Calculated properties

Y2NiIn2Sn4 in Cmmm / DFT-r2SCAN / Vzz(In): 7.55 ×10²¹ V/m² / (Vxx − Vyy)/Vzz at the In site: 0.26 / In quadrupolar coupling constant CQ (absolute value): 141 MHz / highest In NQR frequency: 23.4 MHz